PBEsol run on AgCu4Al3 (Pmma, orthorhombic), Cd atom occupying an Ag lattice site, substituted fraction x = 1/4 finished: energy of substitution = 0.39 eV